Computed values

Within HSE06, tetragonal ordered MgSn0.5Si0.5N2 (I-42m, #121) (external pressure of 3 GPa) is found to have a theoretical band gap of 2.87 eV.
HfGeW2Si2 (Amm2) was studied in r²SCAN, where its theoretical band gap equals 0.00 eV.
Within LDA (VWN), cubic V6SnPb (Pm-3, #200) is found to have a theoretical band gap of 0.00 eV.
Within LDA, monoclinic Sr5CaO6 (C2/m, #12) ((010) biaxial strain, ε = -1%) is found to have a theoretical band gap of 3.11 eV.
tetragonal Mo2CoPt2CuAl2 (P-4m2, #115) (in the Ti2CoPt2CuAl2 lattice) was studied in PBEsol+DMFT, where its theoretical band gap equals 0.00 eV.
MgAg2GeSe4 (P1) was studied in HSE06, where its theoretical band gap equals 1.12 eV.
Sr2LaTaO6 (R-3) was studied in MS2, where its theoretical band gap equals 3.97 eV.
Within rev-vdW-DF2, orthorhombic NTe (Cmcm, #63) is found to have a theoretical band gap of 0.00 eV.
tetragonal FeRhCu (P4/nmm, #129) was studied in SCAN+rVV10, where its theoretical band gap equals 0.00 eV.
monoclinic CuGaTeS (Cc, #9) was studied in LDA, where its theoretical band gap equals 0.45 eV.
Within LDA, trigonal ordered Ta2V3Ge0.5Si0.5 (P-3m1, #164) is found to have a theoretical band gap of 0.00 eV.
Within HSE12, hexagonal ScV2B6 (P6/mmm, #191) is found to have a theoretical band gap of 0.00 eV.